First-principles data

According to r2SCAN+rVV10, HNEt2 adsorbed on α-cristobalite SiO2(101) with 2.4 OSiMe3 and 2.4 OH per nm² (coverage 0.61 per nm², intact) (remark: distant slab atoms move, so it may depend on the cell's size; one of several forms of this termination) has a shortest H-bond distance r(H···N), surface O-H donor of 1.67 Å and a maximum change in C–N bond length upon adsorption of 0.011 Å.